Calculated properties

Q: What does HSE06 on r2SCAN geometries give for an O atom (bonded to 1 In and 2 Zn; 3.38 Å from the defect) at an O vacancy (charge +2; the missing O was bonded to 1 In and 3 Zn; nearest metals Zn at 1.8 Å, Zn at 2.7 Å, In at 3.1 Å, Zn at 3.5 Å and Ga at 3.6 Å) in amorphous In-Ga-Zn-O (In:Ga:Zn = 2:1:2) (remark: such values missed their lab check; a learned potential made the glass; includes a lasting rearrangement of the glass)?
A: The ¹⁷O C_Q is 3.88 MHz.

Task: estimate the PBEsol on rescaled r2SCAN geometries result for an unsupported 0.64-nm-thick nanosheet with (110) faces, made of cubic IrAl (Pm-3m) (3-atomic-layer slab, ordered Cl adsorption on the top side at a coverage of 7.9 × 10¹⁴ atoms/cm², conduction along [1-10] at 300 K) (remark: not checked against measurements; the adsorbed atoms are so close that they probably repel and overlap).
Answer: ballistic conductance per unit width at E − EF = -0.2 eV 3.72 G₀/nm, ballistic conductance per unit width at E − EF = -0.1 eV 3.60 G₀/nm, ballistic conductance per unit width at E − EF = +0.1 eV 3.10 G₀/nm and ballistic conductance per unit width at E − EF = +0.2 eV 2.93 G₀/nm

Q: What does optB88-vdW//rev-vdW-DF2 give for breakdown of Al(C2H5)Cl2 already adsorbed on Al/Rh-terminated RhAl(110) into AlCl2* and C2H5* (remark: the same calculation in rev-vdW-DF2 missed its lab check)?
A: The activation barrier relative to the adsorbed reactant is 0.38 eV and the saddle-point energy with respect to the gaseous reactant is -1.55 eV.

Q: What does harmonic transition-state theory on rev-vdW-DF2 give for the dissociation of adsorbed Rh(acac)3 into adsorbed Rh(acac)2 and adsorbed acac on Rh(111) (acac: acetylacetonate) (remark: this method missed its lab check on barriers; only an estimate, as no saddle converged)?
A: The log10 of the forward rate constant in s⁻¹ at 200 °C is 5.0, the log10 of the forward rate constant in s⁻¹ at 300 °C is 6.5, the log10 of the forward rate constant in s⁻¹ at 400 °C is 7.5, the common logarithm of the rate constant of the back reaction in s⁻¹ per site, at 300 °C and unit coverages is -4.7 and the log10 of the reactive sticking coefficient at 300 °C is 0.0.

Q: What does r2SCAN+rVV10 give for a parallel-plate capacitor of wurtzite-type AlN(0001) with both Ta(111) plates grounded (8 cation planes thick, bcc Ta strained to fit the film, abrupt single-domain model, planes counted from the interface that the polarization points away from) (remark: not checked against measurements; an electrode reconstructed)?
A: The layer-averaged cation Bader charge (cation layer 7) is 2.40 e and the layer-averaged cation Bader charge (cation layer 8) is 1.94 e.

Q: What does RPBE + defect scattering theory give for off-center substitutional H at the Mo site in tetragonal MoSi2 (I4/mmm) (remark: not checked against measurements; only the initial slope, as a whole at.% may add far less)?
A: The Tr(Δρ0)/(3c) (c → 0) is 78.8 μΩ cm per at.%.

Q: What does PBE0-D3(BJ)//ωB97X-D3(BJ) give for the gas-phase dissociative ionization e⁻ + Sn(OH)(OiPr) → Sn(OH)⁺ + OiPr + 2 e⁻ (remark: not checked against measurements)?
A: The thermochemical reaction threshold ΔE(0 K) is 10.19 eV.

Task: estimate the PBEsol on HSE06 geometries result for N on O's site in rutile SnO2 (P42/mnm) (charge +2, spin 1/2, about C1 symmetry, nucleus: O with 1 N at 1.40 Å and 3 Sn at 2.20 to 2.44 Å, 1.4 Å from the atom with the most spin) (remark: this charge is never the stable one).
Answer: ¹⁷O isotropic hyperfine coupling constant -5.13 MHz, A_dip(¹⁷O) (A∥ = A_iso + 2A_dip) -20.4 MHz, ¹⁷O NQCC -12.0 MHz and atomic spin population (Voronoi partitioning) 0.118 electrons

Q: What does rev-vdW-DF2//r2SCAN+rVV10 give for the reaction Ru(EtCp)2 → C14H17Ru* + H* (by C-H scission; Ru(EtCp)2 = bis(ethylcyclopentadienyl)ruthenium) at a full inhibitor layer of butylphosphonic acid (bound by BuPO3H2 → PC4H10O3* + ½ H2; 5.9 per nm²), less one molecule per cell, on bare Mo(110) surface (1.54 nm² supercell) (remark: not checked against measurements; a structure isn't fully relaxed; from a constrained structure, not a true saddle; the reference layer relaxed to a lower form)?
A: The saddle-point energy relative to the isolated reactants is 4.04 eV, the Ea from the adsorbed state is 4.60 eV and the ΔE‡ shift of the TS level by the inhibitor (inhibited − uninhibited, best site on each) is 6.73 eV.

Q: What does optB86b-vdW on r2SCAN geometries give for Li diffusion by exchange with a vacancy in tetragonal Ti2N (P42/mnm) (substituting for Ti, as a complex with a vacant Ti site) (remark: the same calculation in r2SCAN missed its lab check)?
A: The activation energy of diffusion at a fixed vacancy concentration is 1.95 eV.

Q: What does spin-polarized r2SCAN+rVV10 on geometries relaxed without spin give for a shorted capacitor of polar (Pca21) ZrO2 (001) between W-ended WN(0001) electrodes (8 cation planes thick, NiAs-type WN strained to fit the film, abrupt single-domain model, polarization counted from cubic fluorite) (remark: the same calculation in HSE06 missed its lab check; the electrode is strained by up to 6.8%)?
A: The electron barrier height for polarization directed away from the interface is 1.96 eV, the electron Schottky barrier height with polarization pointing toward the interface is 1.89 eV, the hole barrier height for polarization directed away from the interface is 2.48 eV and the Schottky barrier for holes ΦBp (P toward the contact) is 2.54 eV.

Q: What does PBE0-D3(BJ)//ωB97X-D3(BJ) give for the gas-phase dissociative electron attachment e⁻ + GeMeBr → GeMe⁻ + Br (remark: not checked against measurements)?
A: The thermochemical reaction threshold ΔE(0 K) is 2.75 eV.

Q: What does transition-state theory with Eckart tunneling on PBE0-D3(BJ)//ωB97X-D3(BJ) give for the gas-phase abstraction TiI4 + H → TiI3 + HI (remark: not checked against measurements)?
A: The log10 of the high-pressure-limit rate constant (cm³ molecule⁻¹ s⁻¹) at 100 °C is -10.0, the log10 of the high-pressure-limit rate constant (cm³ molecule⁻¹ s⁻¹) at 200 °C is -9.9, the log10 of the high-pressure-limit rate constant (cm³ molecule⁻¹ s⁻¹) at 300 °C is -9.9 and the log10 of the high-pressure-limit rate constant (cm³ molecule⁻¹ s⁻¹) at 400 °C is -9.8.

Q: What does rev-vdW-DF2 give for SiH2OC(CH3)(CHC(CH3)(O)) adsorption on Si-terminated CoSi2(111)?
A: The q_Bader(ads) is -1.51 e, the adsorbate-induced work function change, one adsorbate per 1.12 nm² is -0.60 eV and the highest harmonic vibrational frequency of the adsorbate is 3034 cm⁻¹.

Q: What does HSE06 hybrid DFT give for a vacancy of In in bixbyite In2O3 (Ia-3) (charge +2, spin 3/2, on the In site with 6 O at a mean 2.19 Å, about C2 symmetry, nucleus: O with 3 In at 2.17 to 2.27 Å, with the most spin, mean of 2 alike) (remark: a lower, rearranged state exists; the state is in doubt; the ground state is unsure)?
A: The smallest-magnitude principal value of the ¹⁷O hyperfine tensor is 27.6 MHz, the intermediate-magnitude principal value of the ¹⁷O hyperfine tensor is 27.8 MHz, the ¹⁷O HFC principal value Aii (greatest in magnitude) is -103 MHz and the core contribution to the ¹⁷O Fermi contact term is 37.6 MHz.

Q: What does HSE06 on r2SCAN geometries give for an O atom (bonded to 2 Ga and 1 Zn; 3.58 Å from the defect) at an O vacancy holding two H (charge 0; as two H on metals; the missing O was bonded to 3 In and 1 Zn; nearest metals In at 2.1 Å, In at 2.3 Å, Zn at 2.3 Å, In at 2.4 Å and Zn at 2.9 Å) in InGaZnO4 with an amorphous structure (remark: such values missed their lab check; a learned potential made the glass; includes a lasting rearrangement of the glass)?
A: The ¹⁷O C_Q is 4.07 MHz.